First-principles data

1. Mg8Ga2Si (space group C2/m, monoclinic): DFT (r2SCAN) per-atom electron population of the occupied Ga(4s) states 1.6, E_F-referenced center of mass of the occupied Ga 4s partial DOS -6.79 eV, per-atom electron population of the occupied Ga(4p) states 4.0, E_F-referenced center of mass of the occupied Ga 4p partial DOS -2.68 eV, per-atom electron population of the occupied Si(3p) states 4.3, E_F-referenced center of mass of the occupied Si 3p partial DOS -3.05 eV